According to DFT (LDA), Pca2₁ Hf0.5Zr0.5O2 with 6.25% Sc on cation sites and 3.12% H on anion sites (zero external stress, one Hf15Zr15Sc2O62H2 SQS supercell, one domain, index 1 for the long axis and 3 for the polar axis, pointing along P relative to fluorite) (remark: not checked against measurements) has an elastic stiffness coefficient c44 (Voigt notation) of 86 GPa, an elastic stiffness coefficient c55 (Voigt notation) of 94 GPa and an elastic stiffness coefficient c66 (Voigt notation) of 129 GPa.
According to rev-vdW-DF2, a single Bi adatom on monolayer MoTe2 (remark: the same calculation in r2SCAN+rVV10 missed its lab check on metal adatoms; a closer site of lower spin may have been missed) has an adatom adsorption energy E_ads (gas-phase atom as zero, negative if bound) of -0.463 eV.
At the transition-state theory on PBEsol level, a single In adatom at a triangular-microfacet step edge (B step) on the (111) face of Rh (remark: the same calculation in r2SCAN+rVV10 missed its lab check on barriers; only a scale, as the barrier is under 3 kT) shows an on-terrace surface-diffusion hopping rate per path at 100 °C of 1.1e+11 s⁻¹, an on-terrace surface-diffusion hopping rate per path at 250 °C of 2.2e+11 s⁻¹ and an on-terrace surface-diffusion hopping rate per path at 400 °C of 3.2e+11 s⁻¹.
According to ωB97M-V//r²SCAN+rVV10, the reaction PH2* → PH* + H* (decomposition of an adsorbed fragment; the group's H moves to a surface As atom that is three or more bonds from its site) at two bonded surface atoms (In-PH2 and As-H) on otherwise clean (110)-oriented InAs surface (slab model with a 1.57 nm² lateral cell) (remark: r2SCAN+rVV10 missed its lab check on barriers; the surface rearranged as it relaxed) has a barrier height of 1.91 eV and an activation energy of the reverse reaction of 0.53 eV.
At the HISS level, interstitial hydrogen close to the interface of SiO2 with the (11-20) face of 4H-SiC (0.1 Å deep in the amorphous SiO2 measured from interface #1, number of bonds: 1 to C for charge +1 e, 2 to Si for charge -1 e) (remark: one site in one model; the same calculation in HSE06 missed its lab check) shows a (+1/0) charge transition level above the VBM of 4H-SiC of 2.22 eV.
At the r²SCAN+rVV10 level, atomic N adsorbed on GaAs(100)-(2×2), ending in As-S pairs (coverage of 0.78 nm⁻²) shows an adsorbate net charge from Bader analysis of -1.50 e, an adsorption-induced vacuum level shift of -0.10 eV and a modulus of the adsorbate's Hirshfeld-projected spin magnetic moment of 0.06 μ_B.
According to r²SCAN+rVV10, C diffusion along the coincidence interface of Rh(111) with two sheets of graphene (13:16 interface supercell, layers twisted by 13.9°, graphene lattice strained -1.6% and -1.6%) (remark: the same calculation in r2SCAN missed its lab check; an idealized interface) has a ΔE for moving the solute from its most stable bulk Rh site to the segregation site (negative = downhill) of -0.46 eV.
At the hybrid DFT (HSE06) level, the In_Ga–Mg_Ga complex in beta-gallium oxide in C2/m, No. 12 (charge 0, spin 1/2, on the Ga site with 6 O at a mean 2.00 Å and the Ga site with 6 O at a mean 2.00 Å, about C1 symmetry, nucleus: In with 6 O at 2.08 to 2.20 Å, part of the defect, 4.8 Å from the atom with the most spin) (remark: the isotropic part lacks core polarization) shows a principal ¹¹⁵In hyperfine coupling constant of smallest magnitude of -5.66 MHz, a principal ¹¹⁵In hyperfine coupling constant of intermediate magnitude of -6.80 MHz and a largest-magnitude principal value of the ¹¹⁵In hyperfine tensor of -6.91 MHz.
At the harmonic transition-state theory on RPBE//rev-vdW-DF2 level, the reaction SiICH2CHCH2* → SiCH2CHCH2* + I* on Co/Si-terminated CoSi2(110) (remark: the surface itself rearranges) shows a log10(k1/s⁻¹), forward step, T = 200 °C of 3.6, a log10(k1/s⁻¹), forward step, T = 300 °C of 5.2 and a log10(k1/s⁻¹), forward step, T = 400 °C of 6.2.
According to DFT (r2SCAN), interstitial O near the interface of amorphous SiO2 on amorphous InGaZnO4 (1.8 Å into the amorphous InGaZnO4 from interface 1, bonded to 1 In + 1 Si + 1 Zn at charge +2, bonded to 1 In + 1 Si + 1 Zn at charge -2) (remark: one site in one model; the defect moves or rebonds away from this site; not converged with the cell's size; its depth differs with its charge; the same calculation in HSE06 missed its lab check) has a disproportionation energy U_eff for 2 D^q → D^(q+1) + D^(q−1), q = +1 of 0.68 eV.
According to DFT (r2SCAN), the V_Si–F_i complex in zincblende SiGe in F-43m, No. 216 (ordered-alloy cell, N↑ − N↓ equivalent to 1 μB with defect charge 0 and 2 μB with defect charge -1) (remark: the same atoms are lower as another defect; the spin is unsure; from an extrapolated curve; such values missed their lab check) has an E_rel (q = 0, from the q = -1 geometry) of 0.08 eV and a SHR in charge state 0, from the geometry of charge state -1 of 6.3.
According to DFT (r2SCAN), a Ga atom (bonded to 5 O at 1.81 to 2.11 Å) in amorphous In-Ga-O with In:Ga = 1:1 (pristine, quenched model 7) (remark: such values missed their lab check; a learned potential made the glass) has a quadrupole interaction constant C_Q of the ⁷¹Ga nucleus of -31.8 MHz and an electric-field-gradient (EFG) asymmetry η of 0.60.
At the r²SCAN+rVV10//rev-vdW-DF2 level, HfHCp adsorbed on Hf/N-terminated HfN(100) (remark: the same calculation in rev-vdW-DF2 missed its lab check) shows a formation energy w.r.t. Hf(s) + CH4(g) + H2(g) of 4.32 eV.
According to ωB97M-V/C-PCM//B3LYP-D4, the hydrolysis of the Ge-Ge bond in GeH2(GeH3)-GeH3 (a cluster model of germanium) in aqueous solution (2 additional explicit water molecules, pure water, direct pathway without an adduct) (remark: this method missed its lab check; the change with temperature is unreliable; ωB97M-V's barriers for Ge and SiGe are far above those from measured etch rates) has a log10 of the Eyring rate constant per bond (s⁻¹) in pure water at 80 °C of -17.1 and a log10 of the Eyring rate constant per bond (s⁻¹) in pure water at 160 °C of -13.0.
At the B3LYP-D4/C-PCM level, the cleavage of the Ge–Ge bond in the Ge cluster model Ge(GeH3)(OH)2-GeH3 by aqueous HF2⁻ (etchant at 1 mol/L, no additional explicit waters, associative path) (remark: this method missed its lab check; with so few waters the barrier may be far off; ωB97M-V's barriers for Ge and SiGe are far above those from measured etch rates) shows a ΔG at 25 °C from the lower to the upper of the two points defining the ωB97M-V barrier of 111.1 kJ mol⁻¹.
At the r²SCAN+rVV10 level, the band of the symmetric Mo-F stretch of F bonded to three Mo (3 modes per cell) at the reacting site after the step WF4* → WF3* + F* (earlier: WF6 dissociates at its bond to F, then the fragment gives F to the face) on pristine Mo(110) (computational cell 1.1 nm² in area) (remark: such values missed their lab check in r2SCAN+rVV10; the product may have lower forms) shows a minimum harmonic wavenumber among the band's modes of 410 cm^-1 and a highest harmonic frequency in the band of 429 cm^-1.